Simulation summary

Formula & Symmetry & Case & Method & Result \\
\hline
tetragonal MgMnCu4Zn2 & P4/mmm & +3% biaxial strain in the (100) plane & r2SCAN & net magnetization 0.0 Bohr magnetons per atom \\
trigonal Ir2Rh3Ag & P3m1 & on the lattice of Ir2Co3Ag & optB88-vdW & theoretical electronic band gap 0.0 eV \\